According to GGA-PBEsol, rhombohedral CrNbCSi (R3m, no. 160) (-2.4% biaxial strain in the (0001) plane, other dimensions held) has a mean distance to the nearest neighbour of 2.134 Å, a shortest distance from C to its first shell of neighbours of 1.920 Å and a longest distance from C to its first shell of neighbours of 2.149 Å.
According to GGA-PBE, monoclinic Nb4AsP3 (C2, no. 5) (-3% uniaxial strain along [010], other dimensions held) has a mean distance to the nearest neighbour of 2.523 Å, a shortest distance from Nb to its first shell of neighbours of 2.503 Å and a longest distance from Nb to its first shell of neighbours of 2.570 Å.